formula & space group & theory & result \\
\hline
orthorhombic phosphenic fluoride & P2_12_12_1 & r²SCAN+rVV10 & volume 12 Å³ per atom \\
monoclinic BaMn(SO4)2 & C2/m & r²SCAN+U & mean spins with what they induce (Mn) 5 μB \\
trigonal Tl2Pb2Ge2O7 & P-3m1 & r2SCAN & distance to the next valence band 0.00 eV \\
tetragonal Ca2Sc2Sn2O & I4/mmm & r2SCAN & volume 23 Å³ per atom \\